First-principles data

Compound	Space group	Functional	V/N [Å3/atom]
Zn56HgMg7O64	Cm	r2SCAN meta-GGA	11.9
Sn3CuSr	Cmmm	r2SCAN meta-GGA	26.1